| formula | symmetry | case | functional | remark | result |
|---|---|---|---|---|---|
| NbNi2Al5 | I4/mmm | - | PBEsol | without LO-TO splitting | highest phonon wavenumber at q = 0 (without LO–TO splitting) 373 cm⁻¹ |
| ZrSi₂ (zirconium disilicide) | C2/c, No. 15 | - | LDA | - | density of states N(E) averaged over approximately EF ± 0.4 eV 0.270 states/eV per atom |
| CsCl-type uranium monoantimonide | - | (110) facet, film 7.8 angstroms in thickness | LDA | - | net spin moment 1.4 Bohr magnetons per atom |
| NaAlSe2 | C2/m | (001) surface, 11.3 Å film | PBEsol | - | E_vac − E_CBM 3.6 eV |
| La₂Ir₃Ga | R3̄m, No. 166 | neutral La(Ga), 24-atom cell, μi = μi(pure element) | PET-OMAD-S (machine-learned potential) | - | E_f 1.9 eV |
| SrMg₂Rh₂ | P4/mbm, No. 127 | - | PBEsol | - | density of states N(E) averaged over approximately EF ± 0.2 eV 0.344 states/eV per atom; Hill-averaged shear modulus GH 37.83 GPa; polycrystalline Young's modulus (Hill) 98.05 GPa; elastic stiffness constant C11 148.8 GPa; elastic stiffness constant C12 54.82 GPa; elastic stiffness constant C13 48.05 GPa |
| Mg₂AgGaSe₂S₂ | Fmm2, No. 42 | - | HSE06 | - | strong-absorption edge at α = 10 × 10⁴ cm⁻¹ 3.954 eV; reflectance at 589 nm 15.53 %; real part of the complex refractive index at 589 nm 2.301; imaginary refractive index (589 nm) 0.000; real part of the complex refractive index at 193 nm 2.657; imaginary refractive index (193 nm) 1.096 |
| Mo₃VS₂Se₆ | Pm, No. 6 | - | PBEsol+DMFT | - | highest long-lived on-site d-electron moment in the paramagnetic (PM) phase 0.360 μB; largest instantaneous d-shell magnetic moment 1.839 μB; quasiparticle mass enhancement 1.267 |
| Na₂SO₃ (disodium sulfite) | P3̄, No. 147 | neutral V(S), 36 atoms per supercell | optB86b-vdW | - | computed largest Eg near the Fermi energy 3.273 eV; computed electronic gap between occupied and empty levels 0.000 eV |
| MoNi₉Ga₂ | P4/mmm, No. 123 | neutral V(Mo), 48 atoms per supercell | r2SCAN+rVV10 | - | density of states N(E) averaged over approximately EF ± 0.4 eV 0.680 states/eV per atom; spin polarization ratio near the Fermi energy -28.42 %; total magnetization of the cell 4.852 μB; maximum local spin moment 0.265 μB |
| orthorhombic perovskite scandium orthoaluminate | - | Mo(Al), on 1 of 8 sublattice sites | HSE06 | - | cell parameter a 5.258 angstrom; unit-cell parameter b 7.297 angstrom; c lattice constant 4.956 angstrom; average distance from the dopant site to its 6 nearest neighbors 2.051 angstrom; lattice volume change on a per-atom basis 2.797 % |
| Ga2Sn2Bi | P4/mbm | (100) surface, 12.8 Å film | r2SCAN | - | computed band-gap energy 0.0 eV |
| CoHfF₆ | R3̄, No. 148 | - | r2SCAN | doubtful | computed largest Eg near the Fermi energy 1.879 eV; computed electronic gap between occupied and empty levels 1.879 eV |
| Fe₅Sn | P2/m, No. 10 | - | r2SCAN | - | net spin moment 2.1 Bohr magnetons per atom |
| Ni₇Sn | P6̄m2, No. 187 | - | HSE06 | - | density of states N(E) averaged over approximately EF ± 0.4 eV 0.292 states/eV per atom; spin polarization ratio near the Fermi energy -14.11 %; maximum local spin moment 0.978 μB |
| BaZnIn₃ | I4mm, No. 107 | (100) facet, film 9.4 angstroms in thickness | SCAN+rVV10 | - | density of states N(E) averaged over approximately EF ± 0.2 eV 0.561 states/eV per atom |
| Nb6RuAu | Pm-3 | neutral Au-on-Ru antisite, 32-atom cell, from the pure elements | r2SCAN+SOC | - | E_f 0.4 eV |
| SrHfPt | P4/nmm, No. 129 | - | PBEsol | - | lowest zone-center optical phonon frequency (negative if imaginary) 65.39 cm⁻¹ |
| CdZn7SeTe7 | Pm | neutral Zn interstitial, 32-atom cell | r2SCAN | - | displacement d_max of the most displaced host atom 0.175 angstrom |
| Fe5Co | P4/mmm | neutral Fe-on-Co antisite, 24-atom cell | PBEsol | - | average displacement of first-nearest-neighbor atoms away from the defect site 0.001 angstrom; displacement d_max of the most displaced host atom 0.005 angstrom |
| Sc₃In₂Al₃N₈ | P2/m, No. 10 | - | PBEsol | - | computed largest Eg near the Fermi energy 1.476 eV; computed electronic gap between occupied and empty levels 1.476 eV |
| Ga₆Se₅S | Cm, No. 8 | - | SevenNet-l3i5+D3(BJ) (machine-learned potential) | without LO-TO splitting | highest phonon wavenumber at q = 0 (without LO–TO splitting) 296 cm⁻¹ |
| Mn4AlSnC2 | P-6m2 | (11-20) surface, 7.3 Å film | HISS | not the ground state | net spin moment 1.5 Bohr magnetons per atom |
| Sr₃BSbO₃ | P6₃/mmc, No. 194 | - | WC | - | computed largest Eg near the Fermi energy 2.286 eV; computed electronic gap between occupied and empty levels 2.286 eV |
| Sc5TiIn6 | Immm | - | HISS | - | computed band-gap energy 0.0 eV |
| Ni4Cu | I4/m | (110) surface, 3.9 Å film | PBEsol+DMFT | - | computed band-gap energy 0.0 eV |
| HgN2 | C2/m | - | r2SCAN | - | E_form 0.1 eV/atom |
| LiAgC₂ | P6̄m2, No. 187 | (112̄0) facet, film 9.4 angstroms in thickness | HISS | - | E_vac − E_CBM 4.1 eV |
| NaRuPb₂O₆ | P2₁/c, No. 14 | (001) facet, film 16.1 angstroms in thickness | PBEsol | - | density of states N(E) averaged over approximately EF ± 0.2 eV 0.298 states/eV per atom; spin polarization ratio near the Fermi energy 46.23 %; maximum local spin moment 0.737 μB |
| Sr2NF | Fd-3m | (001) surface, 7.9 Å film | HSE06 | - | valence band maximum below the vacuum level 2.9 eV |
| LaYAgZn | P4mm | Sr substituting for Y, 1 in 8 | PBEsol | - | energy of substitution 0.6 eV |
| La₂VAsO₈ | I4̄m2, No. 119 | - | M11-L | - | median photon energy hν for optical transitions 8.611 eV |